Relaxed structures from a DFT study of Sn substituting for Si at the (113) twin boundary in C54 TiSi2

They can include metastable forms and reference structures, such as a clean host or a free molecule. Learned potentials proposed many of the starting structures, and made any amorphous part.

A periodic cell (Si95SnTi48), relaxed in r2SCAN with the first 20 atoms held:
144
Lattice="9.5151 0 0 3.6002 7.5218 0 0 0 28.5201" pbc="T T T"
Si 4.846 6.03 0.62
Si 9.604 6.03 0.62
Si 2.332 2.714 0.798
Si 7.089 2.714 0.798
Si 7.17 7.119 0.988
Si 11.927 7.119 0.988
Ti 4.736 3.611 1.325
Ti 9.494 3.611 1.325
Ti 1.089 0.76 1.959
Ti 5.847 0.76 1.959
Si 5.851 3.106 26.731
Si 10.609 3.106 26.731
Si 4.641 5.986 26.879
Si 9.398 5.986 26.879
Ti 3.598 1.864 27.319
Ti 8.355 1.864 27.319
Si 1.187 0.91 28.019
Si 5.945 0.91 28.019
Ti 2.397 4.916 28.019
Ti 7.155 4.916 28.019
Si 2.344 4.868 2.128
Si 7.101 4.869 2.127
Si 3.523 1.895 2.756
Si 8.28 1.894 2.756
Si 4.784 5.925 3.01
Si 9.541 5.925 3.009
Si 5.924 3.073 3.5
Si 10.682 3.072 3.502
Ti 7.13 7.055 3.659
Ti 11.889 7.055 3.661
Ti 3.526 4.161 4.295
Ti 8.283 4.161 4.292
Si 1.117 0.719 4.488
Si 5.873 0.721 4.485
Si 5.921 5.32 5.112
Si 10.68 5.317 5.11
Si 3.56 1.814 5.258
Si 8.319 1.816 5.257
Si 3.587 6.428 5.829
Si 8.344 6.43 5.822
Ti 5.921 2.956 6.032
Ti 10.68 2.955 6.036
Ti 2.339 0.052 6.618
Ti 7.095 0.054 6.61
Si 3.523 4.114 6.835
Si 8.277 4.119 6.829
Si 4.695 1.205 7.403
Si 9.451 1.2 7.402
Si 5.961 5.214 7.6
Si 10.714 5.219 7.593
Si 7.142 2.318 8.149
Si 2.387 2.311 8.158
Ti 3.558 6.372 8.368
Ti 8.309 6.376 8.354
Ti 4.74 3.455 8.979
Ti 9.495 3.456 8.966
Si 7.063 0.012 9.14
Si 2.305 0 9.163
Si 2.333 4.61 9.759
Si 7.087 4.625 9.776
Si 4.759 1.093 9.912
Si 9.522 1.092 9.911
Si 4.781 5.71 10.503
Si 9.539 5.729 10.46
Ti 2.341 2.26 10.69
Ti 7.102 2.278 10.677
Ti 7.15 6.818 11.297
Ti 11.889 6.839 11.273
Si 9.487 3.48 11.54
Si 4.719 3.447 11.568
Si 1.182 0.438 12.045
Si 5.947 0.501 12.033
Si 2.428 4.437 12.301
Si 7.213 4.412 12.405
Si 3.686 1.518 12.616
Si 8.447 1.573 12.603
Ti 9.431 5.729 12.957
Ti 4.691 5.644 13.058
Ti 1.226 2.494 13.694
Si 7.079 6.62 13.749
Si 11.913 6.84 13.702
Ti 5.959 2.584 13.769
Si 3.563 1.448 14.886
Si 8.327 1.516 14.886
Sn 10.859 4.808 14.982
Si 6.029 4.798 15.051
Si 1.238 0.368 15.3
Si 5.98 0.399 15.316
Ti 8.364 3.876 15.68
Ti 3.748 3.796 15.757
Ti 7.331 6.718 16.23
Ti 12.121 6.801 16.242
Si 6.089 2.631 16.434
Si 1.345 2.562 16.459
Si 4.893 5.607 17.058
Si 9.567 5.6 17.16
Si 3.613 1.551 17.305
Si 8.364 1.597 17.304
Si 2.468 4.444 17.824
Si 7.214 4.438 17.835
Ti 1.261 0.438 17.97
Ti 6.026 0.452 17.973
Ti 4.857 3.337 18.596
Ti 9.621 3.346 18.605
Si 7.263 6.782 18.789
Si 12.016 6.788 18.788
Si 2.471 2.181 19.421
Si 7.23 2.189 19.422
Si 4.816 5.689 19.569
Si 9.582 5.684 19.607
Si 4.794 1.073 20.133
Si 9.554 1.076 20.134
Ti 2.454 4.551 20.352
Ti 7.211 4.554 20.357
Ti 6.036 7.455 20.923
Ti 10.797 7.46 20.927
Si 4.851 3.39 21.14
Si 9.606 3.388 21.146
Si 3.678 6.312 21.711
Si 8.427 6.317 21.721
Si 2.401 2.29 21.909
Si 7.157 2.294 21.912
Si 5.974 5.198 22.465
Si 10.736 5.198 22.465
Ti 4.806 1.142 22.675
Ti 9.563 1.139 22.675
Ti 3.617 4.059 23.275
Ti 8.375 4.061 23.277
Si 6.05 7.506 23.462
Si 10.807 7.507 23.463
Si 6.016 2.899 24.084
Si 10.774 2.898 24.084
Si 3.588 6.426 24.223
Si 8.346 6.426 24.226
Si 3.565 1.794 24.79
Si 8.322 1.795 24.79
Ti 6.013 5.245 24.993
Ti 10.771 5.245 24.993
Ti 1.21 0.695 25.593
Ti 5.969 0.695 25.593
Si 3.622 4.056 25.838
Si 8.379 4.055 25.839
Si 7.159 7.057 26.384
Si 11.917 7.057 26.383

A slab (Si95SnTi48), relaxed in r2SCAN with the first 20 atoms held:
144
Lattice="9.5151 0 0 3.6002 7.5218 0 0 0 40.75" pbc="T T F"
Si 5.832 3.123 18.405
Si 10.589 3.123 18.405
Si 4.633 6.003 18.535
Si 9.391 6.003 18.535
Ti 3.577 1.875 18.972
Ti 8.335 1.875 18.972
Si 1.158 0.936 19.682
Si 5.915 0.936 19.682
Ti 2.395 4.929 19.682
Ti 7.152 4.929 19.682
Si 4.847 6.037 20.796
Si 9.605 6.037 20.796
Si 2.337 2.722 20.983
Si 7.095 2.722 20.983
Si 7.171 7.128 21.169
Si 11.928 7.128 21.169
Ti 4.743 3.61 21.492
Ti 9.501 3.61 21.492
Ti 1.103 0.764 22.145
Ti 5.861 0.764 22.145
Si 3.859 1.455 6.48
Si 7.973 1.525 6.523
Sn 1.216 0.292 6.626
Si 5.968 4.831 6.71
Si 10.676 4.847 6.684
Si 5.952 0.278 7.056
Ti 3.616 3.875 7.284
Ti 8.357 3.893 7.298
Si 5.974 2.663 7.909
Ti 7.275 6.743 7.871
Ti 11.922 6.758 7.867
Si 10.793 2.738 8.025
Si 4.792 5.686 8.623
Si 9.574 5.671 8.65
Si 3.521 1.595 8.852
Si 8.384 1.588 8.884
Si 2.394 4.491 9.421
Si 7.153 4.483 9.422
Ti 1.204 0.492 9.611
Ti 5.951 0.484 9.644
Ti 4.807 3.346 10.199
Ti 9.562 3.363 10.231
Si 7.207 6.821 10.406
Si 11.96 6.828 10.406
Si 2.425 2.222 11.026
Si 7.189 2.227 11.005
Si 4.763 5.721 11.162
Si 9.521 5.723 11.178
Si 4.731 1.109 11.772
Si 9.5 1.107 11.765
Ti 2.409 4.58 11.97
Ti 7.167 4.578 11.966
Ti 5.987 7.486 12.542
Ti 10.747 7.487 12.547
Si 4.807 3.425 12.76
Si 9.563 3.424 12.774
Si 3.639 6.336 13.338
Si 8.392 6.336 13.341
Si 2.361 2.321 13.532
Si 7.117 2.325 13.528
Si 5.945 5.221 14.092
Si 10.7 5.222 14.094
Ti 4.766 1.17 14.312
Ti 9.524 1.168 14.312
Ti 3.587 4.08 14.917
Ti 8.344 4.08 14.921
Si 2.416 0.013 15.095
Si 7.174 0.014 15.095
Si 5.99 2.916 15.715
Si 10.746 2.916 15.719
Si 3.559 6.45 15.858
Si 8.318 6.45 15.859
Si 3.535 1.815 16.438
Si 8.293 1.814 16.439
Ti 5.987 5.264 16.628
Ti 10.745 5.264 16.628
Ti 1.187 0.714 17.244
Ti 5.945 0.714 17.244
Si 3.605 4.074 17.485
Si 8.362 4.074 17.488
Si 7.143 7.067 18.028
Si 11.901 7.067 18.028
Si 2.359 4.873 22.313
Si 7.117 4.873 22.313
Si 3.53 1.903 22.947
Si 8.288 1.903 22.947
Si 4.797 5.929 23.192
Si 9.555 5.929 23.193
Si 5.938 3.077 23.69
Si 10.695 3.077 23.69
Ti 7.149 7.059 23.85
Ti 11.907 7.059 23.85
Ti 3.537 4.167 24.487
Ti 8.294 4.167 24.488
Si 1.135 0.722 24.681
Si 5.893 0.722 24.682
Si 5.935 5.322 25.295
Si 10.693 5.322 25.295
Si 3.59 1.814 25.456
Si 8.347 1.814 25.456
Si 3.602 6.434 26.025
Si 8.359 6.434 26.025
Ti 5.944 2.955 26.239
Ti 10.702 2.955 26.239
Ti 2.353 0.064 26.827
Ti 7.111 0.064 26.827
Si 3.537 4.113 27.023
Si 8.295 4.113 27.023
Si 4.708 1.211 27.62
Si 9.466 1.211 27.621
Si 5.956 5.233 27.771
Si 10.713 5.232 27.771
Si 2.408 2.306 28.387
Si 7.166 2.306 28.387
Ti 3.584 6.381 28.567
Ti 8.341 6.381 28.567
Ti 4.76 3.463 29.155
Ti 9.518 3.463 29.155
Si 5.946 7.505 29.391
Si 10.703 7.505 29.391
Si 2.343 4.604 29.873
Si 7.1 4.604 29.873
Si 4.792 1.082 30.145
Si 9.55 1.081 30.145
Si 4.756 5.743 30.722
Si 9.514 5.742 30.722
Ti 2.424 2.243 30.959
Ti 7.182 2.244 30.959
Ti 7.084 6.909 31.614
Ti 11.841 6.909 31.614
Si 4.834 3.434 31.695
Si 9.592 3.434 31.695
Si 2.539 4.46 32.24
Si 7.297 4.461 32.239
Si 1.028 0.502 32.331
Si 5.785 0.503 32.331
Si 3.873 1.884 33.248
Si 8.63 1.882 33.248
Ti 4.718 5.644 33.245
Ti 9.476 5.645 33.245
Ti 1.468 2.78 33.714
Ti 6.227 2.78 33.714
Si 7.046 5.505 34.253
Si 11.804 5.505 34.253

A slab (Si95SnTi48), relaxed in r2SCAN with the first 20 atoms held:
144
Lattice="9.5151 0 0 3.6002 7.5218 0 0 0 40.75" pbc="T T F"
Si 5.832 3.123 18.405
Si 10.589 3.123 18.405
Si 4.633 6.003 18.535
Si 9.391 6.003 18.535
Ti 3.577 1.875 18.972
Ti 8.335 1.875 18.972
Si 1.158 0.936 19.682
Si 5.915 0.936 19.682
Ti 2.395 4.929 19.682
Ti 7.152 4.929 19.682
Si 4.847 6.037 20.796
Si 9.605 6.037 20.796
Si 2.337 2.722 20.983
Si 7.095 2.722 20.983
Si 7.171 7.128 21.169
Si 11.928 7.128 21.169
Ti 4.743 3.61 21.492
Ti 9.501 3.61 21.492
Ti 1.103 0.764 22.145
Ti 5.861 0.764 22.145
Sn 3.641 1.429 6.03
Si 8.364 1.434 6.501
Si 5.985 4.768 6.724
Si 10.711 4.796 6.7
Si 6.038 0.335 7.076
Si 1.149 0.365 7.08
Ti 3.613 3.929 7.306
Ti 8.377 3.862 7.309
Si 5.997 2.649 7.936
Si 10.751 2.665 7.948
Ti 7.227 6.74 7.866
Ti 11.971 6.753 7.871
Si 4.81 5.717 8.603
Si 9.563 5.694 8.619
Si 3.568 1.611 8.798
Si 8.344 1.587 8.898
Si 2.393 4.492 9.421
Si 7.16 4.476 9.417
Ti 1.211 0.488 9.662
Ti 5.957 0.486 9.651
Ti 4.805 3.348 10.201
Ti 9.57 3.352 10.218
Si 7.212 6.817 10.402
Si 11.971 6.82 10.415
Si 2.455 2.226 11.007
Si 7.187 2.226 11.025
Si 4.757 5.718 11.16
Si 9.518 5.721 11.167
Si 4.734 1.112 11.772
Si 9.494 1.114 11.781
Ti 2.408 4.578 11.966
Ti 7.163 4.582 11.96
Ti 5.985 7.485 12.543
Ti 10.743 7.487 12.548
Si 4.802 3.427 12.761
Si 9.562 3.428 12.769
Si 3.639 6.334 13.339
Si 8.395 6.334 13.338
Si 2.36 2.324 13.524
Si 7.12 2.324 13.534
Si 5.944 5.22 14.091
Si 10.701 5.223 14.093
Ti 4.767 1.168 14.312
Ti 9.525 1.168 14.316
Ti 3.586 4.08 14.918
Ti 8.345 4.081 14.922
Si 2.417 0.013 15.094
Si 7.174 0.014 15.097
Si 5.988 2.917 15.716
Si 10.748 2.917 15.716
Si 3.559 6.449 15.859
Si 8.317 6.45 15.858
Si 3.535 1.815 16.438
Si 8.292 1.816 16.44
Ti 5.987 5.264 16.628
Ti 10.745 5.263 16.629
Ti 1.188 0.714 17.243
Ti 5.945 0.714 17.244
Si 3.605 4.074 17.486
Si 8.363 4.074 17.488
Si 7.143 7.067 18.028
Si 11.901 7.067 18.028
Si 2.359 4.873 22.313
Si 7.117 4.873 22.314
Si 3.531 1.903 22.947
Si 8.288 1.903 22.947
Si 4.797 5.929 23.193
Si 9.555 5.929 23.193
Si 5.938 3.077 23.69
Si 10.696 3.077 23.69
Ti 7.149 7.059 23.85
Ti 11.907 7.059 23.85
Ti 3.537 4.167 24.488
Ti 8.294 4.167 24.488
Si 1.135 0.722 24.682
Si 5.892 0.722 24.682
Si 5.935 5.322 25.295
Si 10.693 5.322 25.295
Si 3.59 1.814 25.456
Si 8.347 1.814 25.456
Si 3.602 6.434 26.025
Si 8.36 6.434 26.025
Ti 5.945 2.955 26.239
Ti 10.702 2.955 26.239
Ti 2.353 0.064 26.827
Ti 7.111 0.064 26.827
Si 3.537 4.113 27.024
Si 8.295 4.113 27.024
Si 4.709 1.211 27.621
Si 9.466 1.211 27.621
Si 5.956 5.232 27.771
Si 10.714 5.232 27.771
Si 2.409 2.306 28.387
Si 7.166 2.306 28.387
Ti 3.584 6.381 28.567
Ti 8.341 6.381 28.567
Ti 4.761 3.463 29.155
Ti 9.518 3.463 29.155
Si 5.946 7.505 29.391
Si 10.703 7.505 29.391
Si 2.343 4.604 29.873
Si 7.101 4.604 29.873
Si 4.792 1.081 30.145
Si 9.55 1.081 30.145
Si 4.756 5.742 30.723
Si 9.514 5.742 30.723
Ti 2.425 2.243 30.959
Ti 7.182 2.243 30.959
Ti 7.084 6.909 31.614
Ti 11.841 6.909 31.614
Si 4.835 3.434 31.695
Si 9.592 3.434 31.695
Si 2.539 4.46 32.24
Si 7.297 4.46 32.24
Si 1.028 0.502 32.331
Si 5.785 0.502 32.331
Si 3.873 1.882 33.248
Si 8.631 1.883 33.248
Ti 4.719 5.644 33.245
Ti 9.476 5.644 33.245
Ti 1.47 2.78 33.714
Ti 6.227 2.779 33.714
Si 7.046 5.505 34.253
Si 11.804 5.505 34.253

A slab (Si95SnTi48), relaxed in r2SCAN with the first 20 atoms held:
144
Lattice="9.5151 0 0 3.6002 7.5218 0 0 0 40.75" pbc="T T F"
Si 5.832 3.123 18.405
Si 10.589 3.123 18.405
Si 4.633 6.003 18.535
Si 9.391 6.003 18.535
Ti 3.577 1.875 18.972
Ti 8.335 1.875 18.972
Si 1.158 0.936 19.682
Si 5.915 0.936 19.682
Ti 2.395 4.929 19.682
Ti 7.152 4.929 19.682
Si 4.847 6.037 20.796
Si 9.605 6.037 20.796
Si 2.337 2.722 20.983
Si 7.095 2.722 20.983
Si 7.171 7.128 21.169
Si 11.928 7.128 21.169
Ti 4.743 3.61 21.492
Ti 9.501 3.61 21.492
Ti 1.103 0.764 22.145
Ti 5.861 0.764 22.145
Si 3.618 1.437 6.502
Si 8.378 1.437 6.501
Si 5.988 4.773 6.724
Si 10.746 4.774 6.726
Si 1.207 0.367 7.071
Si 5.965 0.368 7.071
Ti 3.627 3.853 7.304
Ti 8.384 3.852 7.305
Si 5.995 2.652 7.945
Si 10.753 2.651 7.944
Ti 7.217 6.765 7.854
Ti 11.975 6.765 7.854
Si 4.799 5.711 8.593
Si 9.556 5.711 8.594
Si 3.583 1.588 8.895
Si 8.34 1.589 8.894
Si 2.405 4.487 9.411
Si 7.162 4.487 9.411
Ti 1.213 0.486 9.662
Ti 5.97 0.486 9.662
Ti 4.812 3.353 10.214
Ti 9.569 3.353 10.214
Si 7.216 6.82 10.404
Si 11.974 6.82 10.404
Si 2.438 2.23 11.027
Si 7.195 2.23 11.027
Si 4.761 5.723 11.157
Si 9.518 5.723 11.157
Si 4.737 1.112 11.78
Si 9.494 1.112 11.78
Ti 2.407 4.583 11.96
Ti 7.164 4.583 11.96
Ti 5.988 7.487 12.543
Ti 10.746 7.487 12.543
Si 4.803 3.428 12.766
Si 9.56 3.428 12.766
Si 3.641 6.334 13.338
Si 8.399 6.334 13.338
Si 2.361 2.324 13.533
Si 7.119 2.324 13.534
Si 5.946 5.223 14.091
Si 10.703 5.223 14.09
Ti 4.767 1.169 14.316
Ti 9.525 1.169 14.316
Ti 3.588 4.081 14.92
Ti 8.346 4.081 14.92
Si 2.418 0.014 15.095
Si 7.175 0.014 15.095
Si 5.989 2.917 15.717
Si 10.747 2.917 15.717
Si 3.559 6.45 15.858
Si 8.317 6.45 15.858
Si 3.535 1.816 16.439
Si 8.292 1.816 16.439
Ti 5.987 5.264 16.628
Ti 10.744 5.264 16.627
Ti 1.187 0.714 17.243
Ti 5.945 0.714 17.243
Si 3.605 4.074 17.487
Si 8.362 4.074 17.487
Si 7.144 7.067 18.028
Si 11.901 7.067 18.029
Si 2.36 4.873 22.314
Si 7.117 4.874 22.313
Si 3.531 1.904 22.948
Si 8.289 1.902 22.947
Si 4.796 5.929 23.192
Si 9.556 5.929 23.193
Si 5.938 3.077 23.689
Si 10.695 3.077 23.691
Ti 7.149 7.06 23.848
Ti 11.907 7.059 23.852
Ti 3.536 4.168 24.491
Ti 8.295 4.167 24.486
Si 1.134 0.721 24.682
Si 5.894 0.723 24.681
Si 5.937 5.322 25.291
Si 10.691 5.322 25.299
Si 3.59 1.815 25.456
Si 8.348 1.813 25.457
Si 3.602 6.433 26.03
Si 8.36 6.436 26.022
Ti 5.944 2.957 26.236
Ti 10.702 2.955 26.24
Ti 2.354 0.065 26.825
Ti 7.111 0.064 26.827
Si 3.532 4.111 27.031
Si 8.298 4.117 27.02
Si 4.707 1.219 27.622
Si 9.468 1.207 27.624
Si 5.946 5.234 27.762
Si 10.722 5.231 27.78
Si 2.406 2.304 28.393
Si 7.167 2.306 28.376
Ti 3.583 6.375 28.576
Ti 8.342 6.391 28.559
Ti 4.758 3.466 29.167
Ti 9.517 3.464 29.157
Si 5.943 7.501 29.386
Si 10.71 7.509 29.392
Si 7.104 4.612 29.833
Si 2.338 4.601 29.909
Si 4.783 1.099 30.153
Si 9.556 1.082 30.155
Si 4.77 5.721 30.733
Si 9.522 5.748 30.706
Ti 7.17 2.263 30.933
Ti 2.415 2.234 30.964
Ti 7.11 6.915 31.581
Ti 11.869 6.878 31.603
Si 4.837 3.416 31.737
Si 9.546 3.441 31.688
Si 7.263 4.519 32.187
Si 1.095 0.486 32.336
Si 5.85 0.513 32.289
Si 2.538 4.398 32.292
Si 8.602 1.702 33.114
Ti 9.477 5.687 33.232
Ti 4.725 5.61 33.255
Ti 6.408 2.838 33.728
Sn 3.817 1.849 33.77
Ti 10.73 2.868 33.775
Si 7.076 5.508 34.247
Si 11.797 5.541 34.251

A slab (Si95SnTi48), relaxed in r2SCAN with the first 20 atoms held:
144
Lattice="9.5151 0 0 3.6002 7.5218 0 0 0 40.75" pbc="T T F"
Si 5.832 3.123 18.405
Si 10.589 3.123 18.405
Si 4.633 6.003 18.535
Si 9.391 6.003 18.535
Ti 3.577 1.875 18.972
Ti 8.335 1.875 18.972
Si 1.158 0.936 19.682
Si 5.915 0.936 19.682
Ti 2.395 4.929 19.682
Ti 7.152 4.929 19.682
Si 4.847 6.037 20.796
Si 9.605 6.037 20.796
Si 2.337 2.722 20.983
Si 7.095 2.722 20.983
Si 7.171 7.128 21.169
Si 11.928 7.128 21.169
Ti 4.743 3.61 21.492
Ti 9.501 3.61 21.492
Ti 1.103 0.764 22.145
Ti 5.861 0.764 22.145
Si 3.615 1.437 6.501
Si 8.375 1.437 6.501
Si 5.987 4.774 6.723
Si 10.745 4.774 6.723
Si 1.205 0.368 7.07
Si 5.962 0.368 7.07
Ti 3.626 3.853 7.303
Ti 8.383 3.853 7.304
Si 5.995 2.652 7.944
Si 10.752 2.652 7.944
Ti 7.216 6.765 7.853
Ti 11.974 6.765 7.853
Si 4.798 5.711 8.592
Si 9.555 5.711 8.592
Si 3.583 1.589 8.893
Si 8.34 1.589 8.893
Si 2.405 4.487 9.41
Si 7.162 4.487 9.41
Ti 1.212 0.486 9.661
Ti 5.97 0.486 9.661
Ti 4.811 3.352 10.214
Ti 9.569 3.352 10.214
Si 7.216 6.82 10.403
Si 11.974 6.82 10.403
Si 2.438 2.229 11.026
Si 7.195 2.229 11.026
Si 4.76 5.723 11.156
Si 9.518 5.723 11.156
Si 4.736 1.112 11.779
Si 9.494 1.112 11.779
Ti 2.406 4.583 11.959
Ti 7.164 4.583 11.959
Ti 5.988 7.487 12.543
Ti 10.745 7.487 12.543
Si 4.802 3.428 12.766
Si 9.56 3.428 12.765
Si 3.641 6.334 13.337
Si 8.398 6.334 13.337
Si 2.361 2.324 13.533
Si 7.119 2.324 13.533
Si 5.945 5.223 14.09
Si 10.703 5.223 14.09
Ti 4.767 1.169 14.316
Ti 9.525 1.169 14.316
Ti 3.588 4.081 14.92
Ti 8.345 4.081 14.92
Si 2.417 0.014 15.095
Si 7.175 0.014 15.095
Si 5.989 2.917 15.717
Si 10.746 2.917 15.717
Si 3.559 6.45 15.858
Si 8.316 6.45 15.858
Si 3.535 1.816 16.439
Si 8.292 1.816 16.439
Ti 5.987 5.264 16.627
Ti 10.744 5.264 16.627
Ti 1.187 0.714 17.243
Ti 5.945 0.714 17.243
Si 3.604 4.074 17.487
Si 8.362 4.074 17.487
Si 7.143 7.067 18.029
Si 11.901 7.067 18.028
Si 2.359 4.873 22.314
Si 7.117 4.874 22.313
Si 3.53 1.903 22.947
Si 8.289 1.902 22.946
Si 4.797 5.929 23.193
Si 9.556 5.928 23.193
Si 5.938 3.077 23.689
Si 10.696 3.076 23.691
Ti 7.149 7.059 23.849
Ti 11.907 7.058 23.851
Ti 3.537 4.167 24.488
Ti 8.295 4.167 24.487
Si 1.136 0.721 24.682
Si 5.892 0.723 24.68
Si 5.936 5.322 25.294
Si 10.692 5.321 25.299
Si 3.59 1.814 25.457
Si 8.346 1.815 25.454
Si 3.604 6.431 26.026
Si 8.36 6.435 26.024
Ti 5.944 2.955 26.236
Ti 10.703 2.954 26.241
Ti 2.355 0.064 26.828
Ti 7.111 0.062 26.822
Si 3.535 4.112 27.026
Si 8.299 4.115 27.022
Si 4.708 1.214 27.622
Si 9.469 1.207 27.615
Si 5.955 5.233 27.77
Si 10.726 5.229 27.782
Si 2.408 2.309 28.396
Si 7.168 2.307 28.377
Ti 3.582 6.377 28.57
Ti 8.341 6.381 28.564
Ti 4.763 3.462 29.156
Ti 9.519 3.462 29.157
Si 5.95 7.503 29.395
Si 10.692 7.509 29.378
Si 2.35 4.609 29.917
Si 7.104 4.603 29.867
Si 9.543 1.083 30.125
Si 4.793 1.082 30.153
Si 4.76 5.735 30.716
Si 9.518 5.739 30.717
Ti 7.175 2.246 30.942
Ti 2.424 2.247 30.973
Ti 7.092 6.914 31.622
Ti 11.846 6.906 31.571
Si 4.83 3.445 31.692
Si 9.583 3.422 31.705
Si 7.305 4.46 32.233
Si 1.008 0.473 32.299
Si 5.816 0.513 32.338
Si 2.481 4.49 32.336
Si 8.584 1.809 33.195
Ti 4.778 5.637 33.235
Ti 9.459 5.649 33.237
Si 3.889 1.914 33.267
Ti 1.438 2.664 33.698
Ti 6.227 2.806 33.723
Si 7.075 5.52 34.245
Sn 11.843 5.604 34.673

A slab (Si95SnTi48), relaxed in r2SCAN with the first 20 atoms held:
144
Lattice="9.5151 0 0 3.6002 7.5218 0 0 0 40.75" pbc="T T F"
Si 5.832 3.123 18.405
Si 10.589 3.123 18.405
Si 4.633 6.003 18.535
Si 9.391 6.003 18.535
Ti 3.577 1.875 18.972
Ti 8.335 1.875 18.972
Si 1.158 0.936 19.682
Si 5.915 0.936 19.682
Ti 2.395 4.929 19.682
Ti 7.152 4.929 19.682
Si 4.847 6.037 20.796
Si 9.605 6.037 20.796
Si 2.337 2.722 20.983
Si 7.095 2.722 20.983
Si 7.171 7.128 21.169
Si 11.928 7.128 21.169
Ti 4.743 3.61 21.492
Ti 9.501 3.61 21.492
Ti 1.103 0.764 22.145
Ti 5.861 0.764 22.145
Sn 10.813 4.64 5.794
Si 6.022 4.646 6.515
Si 9.486 1.345 6.784
Si 2.475 1.403 6.815
Si 4.756 6.658 6.752
Si 9.51 6.745 6.861
Ti 3.643 3.884 7.28
Ti 8.381 3.902 7.281
Ti 7.162 6.7 7.834
Ti 11.973 6.708 7.846
Si 10.751 3.071 8.019
Si 6.065 2.747 8.134
Si 3.707 1.573 8.846
Si 8.188 1.622 8.795
Si 4.86 5.528 8.801
Si 9.619 5.529 8.833
Ti 1.186 0.512 9.423
Si 2.451 4.549 9.454
Si 7.141 4.491 9.456
Ti 5.971 0.454 9.558
Ti 4.797 3.38 10.249
Ti 9.541 3.373 10.213
Si 7.202 6.826 10.396
Si 11.967 6.856 10.391
Si 2.421 2.2 10.964
Si 7.171 2.212 11.04
Si 4.763 5.738 11.241
Si 9.51 5.727 11.237
Si 4.749 1.101 11.744
Si 9.526 1.102 11.711
Ti 2.417 4.58 11.976
Ti 7.162 4.59 11.992
Ti 6.004 7.494 12.552
Ti 10.76 7.494 12.552
Si 4.82 3.414 12.79
Si 9.575 3.416 12.767
Si 3.624 6.341 13.356
Si 8.382 6.34 13.369
Si 2.355 2.327 13.516
Si 7.116 2.323 13.542
Si 5.939 5.226 14.108
Si 10.697 5.224 14.095
Ti 4.764 1.168 14.304
Ti 9.525 1.169 14.29
Ti 3.583 4.082 14.917
Ti 8.346 4.082 14.916
Si 2.414 0.017 15.096
Si 7.174 0.014 15.098
Si 5.989 2.913 15.729
Si 10.751 2.909 15.717
Si 8.32 6.449 15.872
Si 3.564 6.45 15.868
Si 3.539 1.815 16.436
Si 8.299 1.813 16.432
Ti 5.988 5.265 16.636
Ti 10.746 5.261 16.631
Ti 1.19 0.714 17.245
Ti 5.949 0.715 17.245
Si 3.604 4.073 17.488
Si 8.363 4.073 17.486
Si 7.141 7.069 18.032
Si 11.899 7.068 18.029
Si 2.359 4.873 22.314
Si 7.116 4.873 22.314
Si 3.53 1.902 22.947
Si 8.288 1.902 22.946
Si 4.797 5.929 23.193
Si 9.555 5.928 23.192
Si 5.938 3.076 23.69
Si 10.695 3.076 23.69
Ti 7.149 7.059 23.85
Ti 11.906 7.059 23.85
Ti 3.537 4.167 24.487
Ti 8.294 4.167 24.487
Si 1.134 0.722 24.682
Si 5.892 0.722 24.682
Si 5.936 5.321 25.295
Si 10.693 5.321 25.295
Si 3.589 1.814 25.456
Si 8.347 1.814 25.456
Si 3.602 6.434 26.025
Si 8.359 6.434 26.025
Ti 5.944 2.954 26.239
Ti 10.702 2.954 26.239
Ti 2.353 0.064 26.827
Ti 7.111 0.064 26.827
Si 3.537 4.113 27.023
Si 8.294 4.113 27.023
Si 4.708 1.211 27.621
Si 9.466 1.211 27.621
Si 5.956 5.232 27.771
Si 10.713 5.232 27.771
Si 2.408 2.305 28.387
Si 7.166 2.305 28.387
Ti 3.584 6.38 28.567
Ti 8.341 6.38 28.567
Ti 4.76 3.462 29.155
Ti 9.518 3.462 29.155
Si 5.946 7.505 29.391
Si 10.703 7.505 29.391
Si 2.343 4.603 29.873
Si 7.1 4.603 29.873
Si 4.792 1.081 30.145
Si 9.549 1.081 30.144
Si 4.756 5.742 30.722
Si 9.514 5.742 30.722
Ti 2.424 2.243 30.959
Ti 7.182 2.243 30.959
Ti 7.083 6.908 31.614
Ti 11.841 6.908 31.614
Si 4.834 3.433 31.695
Si 9.591 3.433 31.695
Si 2.539 4.46 32.239
Si 7.297 4.46 32.239
Si 1.027 0.502 32.331
Si 5.785 0.502 32.331
Si 3.874 1.882 33.248
Si 8.631 1.882 33.248
Ti 4.718 5.644 33.245
Ti 9.476 5.644 33.245
Ti 1.47 2.778 33.714
Ti 6.227 2.779 33.714
Si 7.046 5.503 34.254
Si 11.803 5.503 34.254
